At the HSE level, SrCdO2 (Pnma) shows a computed band gap of 2.02 eV.